Simulation summary

Compound & Symmetry & System & Method & Electron potential-energy step across the fault, towards the cation face [eV] \\
\hline
SiC & P6_3mc, #186 & twin-like I3 (T2) stacking fault on (0001) planes & LDA on r²SCAN geometries & -0.250 \\
GaP & P6_3mc, #186 & embedded four-layer slab with cubic stacking on (0001), for the two interfaces together & PBEsol on r²SCAN geometries & 0.018 \\
BN & F-43m, #216 & ISF lying in the (111) plane, 2% in-plane biaxial compression & LDA on r²SCAN geometries & 0.046 \\
AlAs & F-43m, #216 & (111) coherent twin boundary, rotational twin, in-plane biaxial tension, ε = +2% & PBEsol on r²SCAN geometries & 0.033 \\